Simulation summary

SnGe₃ (space group P-6m2), under biaxial strain of +2% in the (0001) plane; GFN1-xTB (tight binding); energy relative to the unstrained cell 7.650 meV/atom; mean in-plane stress, positive in tension 2.144 GPa
Hg₇ZnSe₃Te₅ (space group R3m), under biaxial strain of +1.5% in the (0001) plane; PET-OMAD-S (machine-learned potential); energy relative to the unstrained cell 3.246 meV/atom; mean in-plane stress, positive in tension 1.089 GPa